Simulation summary

* ordered AlP0.25As0.75 (P3m1): HSE06 length of lattice vector a 3.973 Å, lattice parameter c 13.05 Å, D_calc 3.384 g cm⁻³, average nearest-neighbor distance 2.424 Å, shortest interatomic distance 2.382 Å
* La2Sb (0 0 1) surface (Pnma), 15.7 Å film: HSE06 electron work function 2.66 eV
* AgZn7Ga4 (P-3m1), neutral silver-on-zinc antisite defect (site 2 of 4), 48-atom cell: r2SCAN mean outward relaxation of the nearest neighbours around the defect 0.024 Å, maximum host-atom displacement 0.057 Å
* Ag7Al3 (1 0 0) surface (P-1), 7.8 Å film: N12 (remark: doubtful: it includes the strain energy of another functional's geometry) specific surface energy 1.12 J/m2
* ordered Ga0.5Al0.5As0.5Sb0.5 (0 1 0) surface (Pmm2), 18.8 Å film: HSE06 computed energy band gap 1.13 eV
* ScAsTe (0 1 0) surface (Pnma), 9.7 Å film: r²SCAN+SOC (remark: doubtful: it includes the strain energy of another functional's geometry) specific surface energy 0.95 J/m2
* Ti2Co3NiSi4 (C222): r2SCAN enthalpy of formation -0.57 eV atom⁻¹
* Ag2SeO3 (P21/c), phosphorus on the oxygen site (site 3 of 3), 4.17% P: MGGAC total magnetization of the cell 1.017 μB, largest on-site spin moment 0.133 μB
* GdCuO2 (11-20) surface (R-3m), 7.2 Å film: HLE16 largest on-site spin moment 6.610 μB
* Ga2AlN2As (P3m1): PBEsol bulk elastic modulus 120 GPa
* TiV5 (C2/m), (110) surface, 10.9 Å film: HSE06 (remark: doubtful: it includes the strain energy of another functional's geometry) specific surface energy 2.43 J/m2
* Mg2Au2Ag3 (1 0 0) surface (C2/m), 4.4 Å film: LDA DOS near E_F (about ±0.2 eV) 0.277 states/eV per atom